1. Rb2VBr4I2 in C2/m: GGA-PBEsol mass density 4.430 g/cm^3, average nearest-neighbour interatomic distance 2.792 Å, a 12.99 Å, lattice parameter b 7.496 Å, unit-cell edge length c 7.498 Å, angle β between the conventional lattice vectors a and c 125.2 °
2. tetragonal Sc3Pd2Au in P4/mmm, No. 123: r²SCAN mass density 8.202 g/cm^3, average nearest-neighbour interatomic distance 2.870 Å, a 3.316 Å, unit-cell edge length c 10.03 Å, average nearest-neighbor distance at the 8-coordinate Au site 2.914 Å
3. trigonal CoNi3Cu8 in P-3m1, No. 164: r²SCAN mass density 9.232 g/cm^3, average nearest-neighbour interatomic distance 2.493 Å, a 4.993 Å, unit-cell edge length c 6.195 Å, average bond length from Ni to its 12 closest atoms 2.502 Å, average bond length from Co to its 12 closest atoms 2.506 Å
4. tetragonal W2Ru3Al in P4/mmm, No. 123: r²SCAN mass density 13.55 g/cm^3, average nearest-neighbour interatomic distance 2.635 Å, a 2.903 Å, unit-cell edge length c 10.15 Å, average nearest-neighbor distance at the 14-coordinate W site 2.864 Å
5. HfVAl2 in P4/mmm: r²SCAN mass density 7.208 g/cm^3, average nearest-neighbour interatomic distance 2.763 Å, a 2.839 Å, unit-cell edge length c 8.101 Å, average nearest-neighbor distance at the 12-coordinate Hf site 2.926 Å
6. Te2O2I7F in P1: rVV10 mass density 4.515 g/cm^3, average nearest-neighbour interatomic distance 2.490 Å, a 7.885 Å, unit-cell edge length c 8.203 Å, mean first-shell distance at the F site 1.949 Å
7. rhombohedral InBNAs in R3m, No. 160: r²SCAN mass density 5.971 g/cm^3, average nearest-neighbour interatomic distance 1.949 Å, a 3.106 Å, unit-cell edge length c 42.86 Å, mean first-shell distance at the B site 1.812 Å
8. monoclinic CsKRb3F5 in Cm, No. 8: r²SCAN mass density 3.850 g/cm^3, average nearest-neighbour interatomic distance 2.755 Å, a 13.28 Å, lattice parameter b 3.988 Å, unit-cell edge length c 9.796 Å, angle β between the conventional lattice vectors a and c 119.5 °
9. rhombohedral VGaO3 in R-3, No. 148: r²SCAN mass density 5.663 g/cm^3, average nearest-neighbour interatomic distance 1.929 Å, a 5.006 Å, unit-cell edge length c 13.67 Å, average nearest-neighbor distance at the 6-coordinate Ga site 2.004 Å
10. monoclinic ZrTiTa10 in C2/m, No. 12: GGA-PBEsol mass density 15.09 g/cm^3, average nearest-neighbour interatomic distance 2.828 Å, a 9.317 Å, lattice parameter b 6.574 Å, unit-cell edge length c 7.379 Å, angle β between the conventional lattice vectors a and c 108.4 °
11. tetragonal Al5P2As2Sb in I-4m2, No. 119: r²SCAN mass density 3.370 g/cm^3, average nearest-neighbour interatomic distance 2.443 Å, a 4.027 Å, unit-cell edge length c 28.47 Å, average nearest-neighbor distance at the 4-coordinate Al site 2.468 Å
12. tetragonal Sr4Ag2N in I4/mmm, No. 139: r²SCAN mass density 4.474 g/cm^3, average nearest-neighbour interatomic distance 2.784 Å, a 5.167 Å, unit-cell edge length c 16.13 Å, average nearest-neighbor distance at the 9-coordinate Ag site 3.502 Å
13. Hg2Be3S2Te3 in Imm2: r²SCAN mass density 6.163 g/cm^3, average nearest-neighbour interatomic distance 2.425 Å, a 3.959 Å, lattice parameter b 4.018 Å, unit-cell edge length c 29.64 Å, average nearest-neighbor distance at the 4-coordinate Be site 2.347 Å
14. tetragonal ZrGaSi2 in I4/mmm, No. 139: r²SCAN mass density 5.590 g/cm^3, average nearest-neighbour interatomic distance 2.753 Å, a 3.893 Å, unit-cell edge length c 8.512 Å, average nearest-neighbor distance at the 12-coordinate Si site 2.840 Å
15. tetragonal TiRu3C2N2 in I4/mmm, No. 139: r²SCAN mass density 8.514 g/cm^3, average nearest-neighbour interatomic distance 2.121 Å, a 4.242 Å, unit-cell edge length c 8.738 Å, average nearest-neighbor distance at the 6-coordinate Ru site 2.137 Å
16. cubic Ca3MgTe4 in P-43m, No. 215: r²SCAN mass density 3.265 g/cm^3, average nearest-neighbour interatomic distance 2.916 Å, a 6.932 Å, average bond length from Mg to its 4 closest atoms 2.827 Å, average bond length from Ca to its 4 closest atoms 3.064 Å